First-principles data

| compound | symmetry | system | method | remark | result |
|---|---|---|---|---|---|
| monoclinic HfO2 | No. 14 | oxygen-site tellurium, on the O site with 4 Hf neighbours at a mean 2.20 Å, net spin 1 μB at charge +5 and 0 μB at charge +4, in a metastable form at charge +5 | HSE06 | it has rearranged away from the named sites; one charge is never the lowest (negative U); an unsure charge correction | configuration coordinate displacement ΔQ for the +5/+4 transition 3.45 amu^½ Å; ΔR_max between charge states +5 and +4 0.19 Å |
| gas-phase dissociative electron attachment e⁻ + InH2(SMe) → InH(SMe)⁻ + H | - | - | CCSD(T)//ωB97X-D3(BJ) | not checked against measurements | thermochemical onset at 0 K 1.00 eV |
| gaseous Ni(O)H⁻ | - | triplet, anion of: hydridooxonickel | B2GP-PLYP-D3(BJ)//ωB97X-D3(BJ) | the singlet is spin-contaminated, so the true gap is probably about twice this | S–T gap E_singlet − E_triplet (without ZPVE) 0.50 eV |
| gaseous Hf(CH3O)(MeCp)2(CH3) | - | - | PBE0-D3(BJ) | - | d_min(Hf-C), centre to ligand 2.259 Å; longest Hf–C distance, centre to ligand 2.554 Å; Hf–O distance, centre to ligand 1.934 Å; IAO charge on the central Hf 1.33 e; Bader partial charge on the central hafnium atom 2.29 e |
| polar orthorhombic ZrO2 (space group Pca2_1) with 6.25% of the cations replaced by Gd and 6.25% by Nb | - | stress-free, one quasi-random Zr28Gd2Nb2O64 cell | HSE06 | not checked against measurements | arithmetic mean of the Voigt and Reuss bulk moduli 194 GPa; modulus of rigidity (Hill average) 102 GPa |
| metal-ferroelectric-metal stack of (001)-oriented P4mm BaTiO3 and Al(001) electrodes at zero bias | - | 16 cation planes thick, ending in TiO2 below and BaO above, fcc Al strained to fit the film, abrupt single-domain model, polarized away from the top interface | r2SCAN+rVV10 | the same calculation in HSE06 missed its lab check; an electrode reconstructed; carriers spilled into the film in r2SCAN+rVV10, so barriers and fields reflect a pinned band edge, not the interface | φBn at the interface where P points from the electrode into the film -0.41 eV; conduction-band offset from the electrode Fermi level (P toward the interface) -0.12 eV; φBp at the interface where P points from the electrode into the film 2.63 eV; hole injection barrier at the electrode to which the polarization points 2.34 eV |
| AlMe3 adsorbed on hydroxylated α-Al2O3(0001), with 15.3 bridging OH per nm² | - | coverage 0.73 per nm², intact | r2SCAN+rVV10 | - | d_min(Al_ads-O_surf) 1.93 Å; largest change in Al-C bond length on adsorption 0.046 Å |
| Lu-doped rocksalt Al0.67Sc0.33N with 8.33% of the cation sites substituted | - | stress-free, one quasi-random Al28Sc16Lu4N48 cell | r2SCAN | the same calculation in r2SCAN+rVV10 missed its lab check | energy difference from the wurtzite phase, E − E_wurtzite 143.6 meV per formula unit |